Ge2 Se1 Te3 Y6 (C2/m, No. 12) by r2SCAN+rVV10 -> mean Bader basin volume (Y) 16.6 Å³, mean Bader basin volume (Ge) 35.3 Å³, mean Bader basin volume (Te) 40.2 Å³, mean Bader basin volume (Se) 32.9 Å³
MnAl2 (Pnma) by DFT (r2SCAN) -> mean Bader basin volume (Mn) 17.4 Å³, mean Bader basin volume (Al) 12.6 Å³